Within HSE06 ΔSCF on r2SCAN+rVV10 geometries, a surface In atom (bonded to 5 O; 1.5 Å below the adsorbate-free surface's top heavy atom) beside the adsorbed product of the step O-GaEt2* + H2O → O-GaEt(OH)* + C2H6 (earlier: GaEt3 binds at O-H and loses Et as C2H6) on hydroxylated bixbyite In<sub>2</sub>O<sub>3</sub>(111) surface with 3.4 bridging OH groups per nm² (adsorbate coverage of 0.56 per nm²) (remark: its lab check passed, but had no case like this; its calibration, in a metal, may not carry over; the product may have lower forms) is found to have a core-level In 3d5/2 binding energy (from the vacuum level of the adsorbate-free surface, calibrated to one measured line) of 448.82 eV.